Calculated properties

When a Ga atom (bonded to 4 O; 3.69 Å from the defect) at an O vacancy (charge +2; the missing O was bonded to 3 Ga; nearest metals Ga at 2.0 Å, Ga at 2.1 Å, Ga at 2.2 Å, In at 3.2 Å and Ga at 3.7 Å) in indium gallium oxide (amorphous, 1 In per 2 Ga) is calculated with DFT (r2SCAN) (remark: such values missed their lab check; a learned potential made the glass; includes a lasting rearrangement of the glass), the NQCC C_Q for Ga-71 is -20.9 MHz and the ηQ is 0.38.

We ran HSE06 on r²SCAN geometries on a Ga atom (bonded to 4 O; 2.33 Å from the defect) at interstitial H (charge +1; as a hydroxyl; nearest metals Ga at 2.3 Å, Zn at 2.5 Å, Ga at 2.7 Å, In at 2.7 Å and Ga at 3.0 Å) in amorphous oxide with a metal composition of In:Ga:Zn = 3:2:1 (remark: such values missed their lab check; a learned potential made the glass) and found that its NQCC C_Q for Ga-71 is -17.0 MHz.

When a Ga atom (bonded to 4 O; to 5 O without the defect; 1.85 Å from the defect) at an O vacancy (charge 0; the missing O was bonded to 2 Ga and 2 Zn; nearest metals Zn at 1.6 Å, Zn at 1.6 Å, Ga at 1.9 Å, Ga at 2.5 Å and Ga at 3.5 Å) in amorphous Ga-Zn oxide (Ga:Zn = 2:1) is calculated with LAK on r²SCAN geometries (remark: such values missed their lab check; a learned potential made the glass), the NQCC C_Q for Ga-71 is -27.5 MHz.

We ran DFT (r2SCAN) on a Ga atom (bonded to 4 O; to 5 O without the defect; 2.58 Å from the defect) at an O vacancy (charge 0; the missing O was bonded to 3 Ga; nearest metals Ga at 1.5 Å, Ga at 1.6 Å, Ga at 2.6 Å, Ga at 3.5 Å and Zn at 3.5 Å) in amorphous In-Ga-Zn oxide (In:Ga:Zn = 1:4:1) (remark: such values missed their lab check; a learned potential made the glass) and found that its NQCC C_Q for Ga-71 is 39.1 MHz and its ηQ is 0.15.

We ran LAK on r²SCAN geometries on a Ga atom (bonded to 5 O; to 4 O without the defect; 2.75 Å from the defect) at interstitial H (charge -1; as a hydroxyl; nearest metals Ga at 2.6 Å, Ga at 2.7 Å, Ga at 2.8 Å, Ga at 2.9 Å and Ga at 3.0 Å) in indium gallium oxide (amorphous, 1 In per 5 Ga) (remark: such values missed their lab check; a learned potential made the glass; metals trap two of the electrons, and in HSE06 such forms are almost never as stable as charge +1; includes a lasting rearrangement of the glass) and found that its NQCC C_Q for Ga-71 is -21.6 MHz.

When a Ga atom (bonded to 4 O; 3.12 Å from the defect) at interstitial H (charge -1; as a hydroxyl; nearest metals Ga at 2.6 Å, In at 2.6 Å, In at 2.6 Å, Ga at 3.1 Å and In at 3.2 Å) in amorphous In-Ga oxide (In:Ga = 1:1) is calculated with LAK on r²SCAN geometries (remark: such values missed their lab check; a learned potential made the glass; it may ionize in a larger cell; metals trap two of the electrons, and in HSE06 such forms are almost never as stable as charge +1; includes a lasting rearrangement of the glass), the NQCC C_Q for Ga-71 is 18.5 MHz.

We ran DFT (r2SCAN) on a Ga atom (bonded to 4 O; 2.32 Å from the defect) at an O vacancy (charge +2; the missing O was bonded to 1 In, 1 Ga and 1 Zn; nearest metals In at 2.2 Å, Ga at 2.3 Å, Zn at 2.4 Å, Zn at 3.2 Å and Zn at 3.3 Å) in amorphous oxide with a metal composition of In:Ga:Zn = 1:1:2 (remark: such values missed their lab check; a learned potential made the glass) and found that its NQCC C_Q for Ga-71 is 38.2 MHz and its ηQ is 0.31.

We ran LAK on r²SCAN geometries on a Ga atom (bonded to 4 O at 1.81 to 1.84 Å) in amorphous oxide with a metal composition of In:Ga:Zn = 2:1:3 (defect-free, melt-quenched sample 3) (remark: such values missed their lab check; a learned potential made the glass) and found that its NQCC C_Q for Ga-71 is 9.4 MHz.

When a Ga atom (bonded to 5 O; to 4 O without the defect; 3.49 Å from the defect) at interstitial H (charge +1; as a hydroxyl; nearest metals Zn at 2.3 Å, Zn at 2.4 Å, Ga at 2.4 Å, Ga at 2.5 Å and In at 3.0 Å) in amorphous oxide with a metal composition of In:Ga:Zn = 2:3:1 is calculated with LAK on r²SCAN geometries (remark: such values missed their lab check; a learned potential made the glass), the NQCC C_Q for Ga-71 is 15.0 MHz.

When a Ga atom (bonded to 4 O; 2.31 Å from the defect) at an O vacancy with one H 2.1 Å away (charge -1; as H on metal; the missing O was bonded to 3 Ga; the metals nearest to the vacant site are Ga at 1.4 Å, Ga at 1.6 Å, Ga at 2.2 Å, Ga at 3.2 Å and Ga at 3.6 Å) in Ga2O3 (amorphous) is calculated with LAK on r²SCAN geometries (remark: such values missed their lab check; a learned potential made the glass; metals trap two of the electrons), the NQCC C_Q for Ga-71 is -17.5 MHz.

We ran LAK on r²SCAN geometries on a Ga atom (bonded to 4 O at 1.81 to 1.89 Å) in indium gallium oxide (amorphous, 2 In per 1 Ga) (defect-free, melt-quenched sample 8) (remark: such values missed their lab check; a learned potential made the glass) and found that its NQCC C_Q for Ga-71 is 21.6 MHz.

We ran r²SCAN with semicore states on a Ga atom (bonded to 4 O at 1.79 to 1.88 Å) (the lower in coupling of 2 such) in amorphous Ga-Zn oxide (Ga:Zn = 5:1) (defect-free, quenched sample 8) (remark: such values missed their lab check; a learned potential made the glass) and found that its NQCC C_Q for Ga-71 is -19.8 MHz.

When a Ga atom (bonded to 4 O; to 5 O without the defect; 2.75 Å from the defect) at an O vacancy with one H 3.7 Å away (charge -1; as H on metal; the missing O was bonded to 1 In, 1 Ga and 2 Zn; the metals nearest to the vacant site are Ga at 1.2 Å, Ga at 1.7 Å, Ga at 2.8 Å, Zn at 3.0 Å and In at 3.3 Å) in a-InGaZnO4 obtained at a quenching rate of 3 K ps⁻¹ is calculated with DFT (r2SCAN) (remark: such values missed their lab check; a learned potential made the glass; it may ionize in a larger cell; metals trap two of the electrons, and in HSE06 such forms are almost never as stable as charge +1), the NQCC C_Q for Ga-71 is 14.2 MHz and the ηQ is 0.33.

When a Ga atom (bonded to 4 O; 3.44 Å from the defect) at an O vacancy (charge 0; the missing O was bonded to 2 Ga and 1 Zn; nearest metals Zn at 1.5 Å, Ga at 1.9 Å, Ga at 2.4 Å, Zn at 3.2 Å and Zn at 3.4 Å) in gallium zinc oxide (amorphous, 1 Ga per 2 Zn) is calculated with DFT (r2SCAN) (remark: such values missed their lab check; a learned potential made the glass; the sign means little, as η is near 1), the NQCC C_Q for Ga-71 is 7.9 MHz and the ηQ is 0.99.

When a Ga atom (bonded to 5 O; 2.15 Å from the defect) at an O vacancy holding one H (charge -1; as H on metal; the missing O was bonded to 1 Ga and 3 Zn; nearest metals Zn at 1.7 Å, Zn at 1.9 Å, Ga at 2.2 Å, Zn at 2.6 Å and Ga at 3.2 Å) in gallium zinc oxide (amorphous, 1 Ga per 1 Zn) is calculated with LAK on r²SCAN geometries (remark: such values missed their lab check; a learned potential made the glass; metals trap two of the electrons), the NQCC C_Q for Ga-71 is -4.6 MHz.

When a Ga atom (bonded to 4 O at 1.87 to 1.90 Å) in amorphous oxide with a metal composition of In:Ga:Zn = 2:1:1 (defect-free, melt-quenched sample 8) is calculated with LAK on r²SCAN geometries (remark: such values missed their lab check; a learned potential made the glass), the NQCC C_Q for Ga-71 is -13.3 MHz.